Computed values

Calculations on YMgPdIn (F-43m) with DFT-HSE06 yield a calculated VBM–CBM gap of 0.00 eV.
Calculations on triclinic Fe3NiO24P6V2 (P1, #1) with DFT-HSE06 yield a calculated VBM–CBM gap of 1.79 eV.
With r²SCAN+U+rVV10, we obtain for monoclinic Br4Cl4Ga2Mn (C2/m, #12) a calculated VBM–CBM gap of 3.68 eV.
With GW (G0W0@r²SCAN), we obtain for monoclinic HfMoO4 (C2/m, #12) a calculated VBM–CBM gap of 1.05 eV.
With r²SCAN+rVV10, we obtain for CaPt4Bi12 (Im-3) a calculated VBM–CBM gap of 0.00 eV.
Calculations on L12 erbium trialuminide with DFT-r2SCAN (remark: 4f levels left out) yield a calculated VBM–CBM gap of 0.00 eV.
With DFT-HSE06, we obtain for orthorhombic AuBaNSr (Cmcm, #63) a calculated VBM–CBM gap of 0.08 eV.
Calculations on orthorhombic AsMgPSi (I2_12_12_1, #24) with DFT-HSE06 yield a calculated VBM–CBM gap of 1.89 eV.
Calculations on monoclinic Rb2Se6UZr2 (C2/m, #12) with DFT-HSE06 yield a calculated VBM–CBM gap of 0.00 eV.
With DFT-r2SCAN, we obtain for orthorhombic Al2Ca6Sb (Immm, #71) a calculated VBM–CBM gap of 0.00 eV.
Calculations on trigonal MgO6PdTe (P-31c, #163) with DFT-HSE06 yield a calculated VBM–CBM gap of 3.44 eV.
With DFT-HSE06, we obtain for CeUPu2N4 (P2/m) a calculated VBM–CBM gap of 0.00 eV.
Calculations on CaY2CBi (P4/mmm) with DFT-r2SCAN yield a calculated VBM–CBM gap of 0.00 eV.
Calculations on orthorhombic CsMoO6Ta (Imma, #74) with DFT-HSE06 yield a calculated VBM–CBM gap of 3.46 eV.
With DFT-HSE06, we obtain for monoclinic I4PbV (C2/m, #12) a calculated VBM–CBM gap of 2.91 eV.
Calculations on LiYAuGa (F-43m) with DFT-HSE06 yield a calculated VBM–CBM gap of 0.42 eV.